formula; case; method; remark; min. d(Br–Ir), adsorbate Br to surface Ir [Å]
HBr on Ir(111) with one fcc-hollow O per four surface Ir atoms in a (2×2) arrangement; molecularly adsorbed at 0.98 per nm²; RPBE; at best metastable, as a reacted form is lower in r2SCAN+rVV10; 2.85